Task: estimate the HSE06 hybrid DFT result for the (10-10) facet of hexagonal Sc2TiZn6 (space group P6/mmm, no. 191) (film thickness 19.2 Å).
Answer: D(E) averaged from about 0.2 eV below to about 0.2 eV above EF 0.397 states/eV per atom, near-EF spin polarization -8.42 % and highest spin magnetic moment among all atomic sites 1.235 μ_B

Q: What does DFT-LDA give for the K_{Sc} defect in AlB2-type scandium diboride (space group P6/mmm, no. 191) (1 out of 8) (remark: doubtful: it includes the strain energy of another functional's geometry)?
A: The substitutional energy is 7.23 eV.

Q: What does HSE06 hybrid DFT give for FrLiZnPo2 (space group I-4m2)?
A: The enthalpy of formation is -0.84 eV per atom.

Q: What does r2SCAN+D4 give for the Se_{Br} defect (3-fold site) in monoclinic Ba4SbBr5 (space group C2/m, no. 12) (1 out of 15)?
A: The net spin magnetic moment per cell is 1 μ_B and the highest spin magnetic moment among all atomic sites is 0.282 μ_B.

Task: estimate the HISS+SOC result for a 2D sheet of monoclinic Mo5S3Se7 (space group Cm, no. 8) (1-layer) (remark: doubtful).
Answer: valence band maximum below the vacuum level 5.98 eV

Task: estimate the r2SCAN+SOC result for orthorhombic Sc3Cu2Ga3 (space group Cmcm, no. 63).
Answer: D(E) averaged from about 0.4 eV below to about 0.4 eV above EF 0.561 states/eV per atom

Task: estimate the GGA-PBEsol result for tetragonal MgCd4Se5 (space group I-4, no. 82).
Answer: calculated largest energy gap near the Fermi level 0.885 eV and calculated HOMO-LUMO gap 0.885 eV

Task: estimate the HISS result for the Pb_{Si} defect (site 2 of 2) in monoclinic silicon diselenide (SiSe2) (space group P2_1/c, no. 14) (1 out of 8) (remark: doubtful).
Answer: calculated largest energy gap near the Fermi level 1.802 eV
Measurements on undoped SiSe2 (phase not stated) find a band gap of 2.4 eV.

Task: estimate the r2SCAN+rVV10 result for the (0001) facet of hexagonal Bi3Se3O (space group P6_3/m, no. 176) (film thickness 15.1 Å).
Answer: surface formation energy 0.31 J m-2

Task: estimate the rVV10 result for a neutral Se vacancy (site 3 of 10) in Ta2TiPt2Se10 (space group P1) (30-atom cell, from the pure elements).
Answer: ΔEf 1.57 eV

Task: estimate the HSE06 hybrid DFT result for a (11-20)-oriented slab of ScMoC2 (≈8-Å-thick layer with the outermost Sc substituted by Hf, indices in the ordered crystal's lattice basis).
Answer: D(E) averaged from about 0.2 eV below to about 0.2 eV above EF 0.213 states/eV per atom, near-EF spin polarization 91.86 % and highest spin magnetic moment among all atomic sites 0.968 μ_B

Q: What does HSE06 hybrid DFT give for orthorhombic Hf3VN (space group Cmcm, no. 63)?
A: The calculated energy band gap is 0.00 eV.

Q: What does r2SCAN+SOC give for the (11-20) surface of RaO (space group P63/mmc) (3.9 Å film)?
A: The valence band maximum below the vacuum level is 2.30 eV.

Task: estimate the r2SCAN+SOC result for the (110) facet of tetragonal Ti2PdCu2 (space group P4/nmm, no. 129) (film thickness 9.0 Å).
Answer: work function 4.49 eV

Q: What does PET-OMAD-S (machine-learned potential) give for cubic KNaLiRhH6 (space group F-43m, no. 216)?
A: The mean atomic volume is 10.7 Å³/atom.

Q: What does BEEF-vdW give for triclinic Ti3Se2S3Te (space group P1, no. 1)?
A: The D(E) averaged from about 0.4 eV below to about 0.4 eV above EF is 0.391 states/eV per atom and the Ti3S5Te–Ti3Se5Te mixing energy (P31m endmembers as reference) is -2.023 meV per atom.

Q: What does HSE06 hybrid DFT give for the neutral V_{Sb} defect in tetragonal Ba2AgSbO6 (space group I4/m, no. 87) (50-atom supercell)?
A: The calculated largest energy gap near the Fermi level is 0.838 eV, the calculated HOMO-LUMO gap is 0.605 eV, the net spin magnetic moment per cell is 3 μ_B and the highest spin magnetic moment among all atomic sites is 0.693 μ_B.

Task: estimate the BEEF-vdW result for Sn3TeSe3 (space group P21/m).
Answer: D(E) averaged from about 0.4 eV below to about 0.4 eV above EF 0.383 states/eV per atom

Q: What does HSE12s give for the neutral Pd_{Ni} defect (next to 12 Ni) in cubic PdNi7 (space group Fm-3m, no. 225) (32-atom supercell) (remark: doubtful: the run may have ended in a false, metastable or unconverged electronic or spin state)?
A: The D(E) averaged from about 0.4 eV below to about 0.4 eV above EF is 0.307 states/eV per atom, the near-EF spin polarization is -44.69 %, the net spin magnetic moment per cell is 29.44 μ_B and the highest spin magnetic moment among all atomic sites is 1.275 μ_B.

Q: What does vdW-DF3-opt1 give for orthorhombic Zn2HgS3 (space group Cmc2_1, no. 36)?
A: The calculated energy band gap is 0.92 eV.

Task: estimate the r2SCAN meta-GGA result for the (110) surface of Sc5CoGa4 (space group P4/mmm) (4.5 Å film).
Answer: surface formation energy 1.34 J m-2

Task: estimate the HSE06 hybrid DFT result for the neutral V_{Sr} defect (site 2 of 2) in rhombohedral RbKSr2I6 (space group R3, no. 146) (30-atom supercell, referenced to the pure elements) (remark: doubtful: it includes the strain energy of another functional's geometry).
Answer: ΔEf 7.75 eV

Task: estimate the PET-OMAD-S (machine-learned potential) result for tetragonal Sc4Rh8TlInAl2 (space group I4/mmm, no. 139).
Answer: mean atomic volume 15.4 Å³/atom

Task: estimate the GGA-PBEsol result for orthorhombic TlKS (space group Pnma, no. 62).
Answer: strong-absorption onset (α = 10 μm⁻¹) 2.325 eV, 589 nm reflectivity 27.99 %, refractive index at 589 nm 3.223, k (589 nm) 0.260, refractive index at 193 nm 1.008 and k (193 nm) 1.281